Computed values

Task: estimate the r2SCAN result for K2Cr2NpS6 (C2/m).
Answer: distance to the convex hull 2 meV atom⁻¹, cohesive energy (E_coh) 4.26 eV per atom and theoretical density 3.87 g/cm³

Q: What does r2SCAN give for NaInOSe (Pmc21, no. 26)?
A: The average atomic basin volume of sodium from Bader analysis is 10.0 Å³, the average atomic basin volume of indium from Bader analysis is 18.2 Å³, the average atomic basin volume of oxygen from Bader analysis is 20.0 Å³ and the average atomic basin volume of selenium from Bader analysis is 42.6 Å³.

Q: What does r2SCAN give for CuSc7Cl12 (R-3, no. 148)?
A: The atomic volume is 22.9 Å3/atom.

Task: estimate the r2SCAN result for Ca2MgAuN (P4/mmm, no. 123).
Answer: N(E_F) 0.48 per eV per atom

Q: What does r²SCAN+U give for Mn3CrO8 (P63mc, no. 186)?
A: The m_n* parallel to the (001) plane is 8.7 mₑ and the c-axis electron effective mass is 2.8 mₑ.

Task: estimate the r2SCAN result for Pd4InAl3 (R3, no. 146).
Answer: incompressibility 153 GPa

Q: What does r²SCAN+rVV10 give for K2NpPu2S6 (C2/m, no. 12)?
A: The conduction-band effective mass is 6.80 mₑ.

Task: estimate the r²SCAN+rVV10 shifted to the HSE06 gap result for C12H14Br2CdN2 (P21/c, no. 14).
Answer: photon energy hν at the 1 per micron onset of direct absorption 4.66 eV, calculated absorption onset energy minus bandgap 0.41 eV, photon energy hν at the 10 per micron onset of direct absorption 5.23 eV, direct contribution to the absorption coefficient at 589 nm 0.00 per μm and ideal solar cell efficiency η (thickness L = 0.5 μm, direct absorption) 0.0 %

Q: What does HSE06 give for InO (I4/mmm)?
A: The calculated bandgap energy is 1.64 eV.

Task: estimate the r²SCAN+rVV10 result for Cu2AlBr6 (Ibam, no. 72).
Answer: atomic volume 28.8 Å3/atom

Q: What does r2SCAN give for Co4Ni3 (P63/m)?
A: The site-resolved magnetic moment (Ni) is 0.80 μ_B.

Task: estimate the r2SCAN result for Y4CoSe2S (P2/m, no. 10).
Answer: S 3p orbital occupancy per atom 4.7 and band center ε_3p − E_F of occupied S states -5.12 eV